Computed values

| compound | symmetry | case | theory | result |
|---|---|---|---|---|
| Sc2GeTe4 | R-3m, rhombohedral | - | HSE06+D3(BJ) | near-Fermi-level density of states (DOS, window half-width ≈ 0.2 eV) 0.521 states/eV per atom |
| Zr2InMg | P4/mmm, tetragonal | lattice fixed to that of Zr2InAl | DFT-PBEsol | electron-phonon resistivity at 300 K 29.5 uOhm cm |